Calculated properties

ordered Mg0.5Hg0.5O (space group R-3m, No. 166), magnesium antisite on the mercury site (Mg_Hg) by r2SCAN with HSE06 band edges → number of singly occupied orbitals in the +1 charge state 1, number of singly occupied orbitals in the 0 charge state 0.00